Calculated properties

Compound; System; Method; Remark; Result
W(110) (clean surface); "reaction HfCp2Me2 → Hf(C5H5)2Me* + Me* (HfCp2Me2 = bis(cyclopentadienyl)dimethylhafnium) at a full inhibitor layer of (dimethylamino)trimethylsilane (bound by SiMe3(NMe2) → SiC5H14N* + ½ H2; 2.0 per nm²), 10 Pa gas pressure, 1.48 nm² cell"; transition-state theory on optB88-vdW//r2SCAN+rVV10; "not checked against measurements; a product has no bond to the surface, and might desorb; the inhibitors move aside, over an unknown barrier; with estimated vibrations"; log10 of the backward rate constant (s⁻¹) at 250 °C 1.8
Ru(0001) (clean surface); "reaction HfCpCl3 → C5H4Cl3Hf* + H* (by C-H scission; HfCpCl3 = trichloro(cyclopentadienyl)hafnium), 10 Pa gas pressure, 1.01 nm² cell"; transition-state theory on optB88-vdW//r2SCAN+rVV10; r2SCAN+rVV10 missed its lab check on sticking probabilities; "log10 of the backward rate constant (s⁻¹) at 250 °C 7.2; log10 of the probability of reaction per gas-surface collision at 250 °C 0.0"
Mo(110) (clean surface); reaction Ru(C6H6)(chd) → Ru(C6H6)* + chd* (Ru(C6H6)(chd) = (benzene)(1,3-cyclohexadiene)ruthenium), 10 Pa gas pressure, 1.12 nm² cell; transition-state theory on optB88-vdW//r2SCAN+rVV10; "r2SCAN+rVV10 missed its lab check on sticking probabilities; from a constrained structure, not a true saddle; with estimated vibrations"; log10 of the backward rate constant (s⁻¹) at 250 °C 3.0